Computed values

Si(100)-(2×1), with one H on each dimer atom, recoil ejection of Si from the surface, kick along the outward normal to the Si atom, which has 4 Si-Si bonds to the surface and lies 2.61 Å below the highest atom, 1.18 nm² cell at 0 K
functional: HSE06 on r2SCAN geometries
remark: the same calculation in r2SCAN missed its lab check on differences between elements' cohesive energies
unrelaxed removal energy of neutral Si (all atoms fixed): 9.27 eV

rearranged NH2/NH-functionalized a-Si3N4 surface, recoil ejection of Si from the surface, kick along the outward normal to the Si atom, which has 4 Si-N bonds to the surface and lies 3.29 Å below the highest atom, 1.16 nm² cell at 0 K
functional: r2SCAN+rVV10 on r2SCAN geometries
remark: not checked against measurements; a learned potential made the glass
unrelaxed removal energy of neutral Si (all atoms fixed): 14.93 eV

initially bare TiN(100), then modified (N replaced by 2 O: 5.6 per nm²), recoil ejection of O from the surface, kick along the outward normal to the O atom, which has 2 O-Ti bonds to the surface and lies 0.02 Å below the highest atom, 0.71 nm² cell at 0 K
functional: r2SCAN+rVV10 on r2SCAN geometries
remark: not checked against measurements
unrelaxed removal energy of neutral O (all atoms fixed): 8.38 eV

initially bare Ru(0001), then modified (added H: 5.3 per nm²), recoil ejection of H from the surface, kick along the outward normal to the H atom, which has 3 H-Ru bonds to the surface and is outermost, 0.76 nm² cell at 0 K
functional: r2SCAN meta-GGA
remark: this method missed its lab check on differences between elements' cohesive energies
unrelaxed removal energy of neutral H (all atoms fixed): 2.94 eV

fluorinated monoclinic HfO2(001), with 7.6 bridging F per nm², recoil ejection of F from the surface, kick along the outward normal to the F atom, which has 2 F-Hf bonds to the surface and is outermost, 1.06 nm² cell at 0 K
functional: HSE06 on r2SCAN geometries
remark: not checked against measurements
unrelaxed removal energy of neutral F (all atoms fixed): 7.09 eV

rearranged form of amorphous SiO2 with F, recoil ejection of O from the surface, kick along the outward normal to the O atom, which has 2 O-Si bonds to the surface and lies 0.80 Å below the highest atom, 1.45 nm² cell at 0 K
functional: r2SCAN meta-GGA
remark: not checked against measurements; a learned potential made the glass
unrelaxed removal energy of neutral O (all atoms fixed): 9.45 eV

bare Ge(100)-p(2×2) surface with asymmetric dimers, recoil ejection of Ge from the surface, kick along the outward normal to the Ge atom, which has 4 Ge-Ge bonds to the surface and lies 1.62 Å below the highest atom, 1.28 nm² cell at 0 K
functional: PBEsol on r2SCAN geometries
remark: the same calculation in r2SCAN missed its lab check on differences between elements' cohesive energies
unrelaxed removal energy of neutral Ge (all atoms fixed): 6.66 eV

initially bare Cu(111), then modified (added F: 1.5 per nm²), recoil ejection of F from the surface, kick along the outward normal to the F atom, which has 3 F-Cu bonds to the surface and is outermost, 0.66 nm² cell at 0 K
functional: r2SCAN+rVV10 on r2SCAN geometries
remark: the same calculation in r2SCAN missed its lab check on differences between elements' cohesive energies
unrelaxed removal energy of neutral F (all atoms fixed): 4.24 eV